First-principles data

Calculations on a (10-11)-oriented film of SiO2 (around 14 Å in thickness) with DFT-PBEsol yield a calculated lowest direct bandgap of 2.253 eV.
With DFT-r2SCAN, we obtain for Al4InAs3Sb2 (Cm, No. 8) a calculated lowest direct bandgap of 1.476 eV.